Calculated properties

r2SCAN run on CsRbLi₂Mo₂O₈ (P3) finished: energy of mixing ΔE_mix (reference states: RbLiMoO₄ and CsLiMoO₄, both in space group P63) = 1.633 meV per atom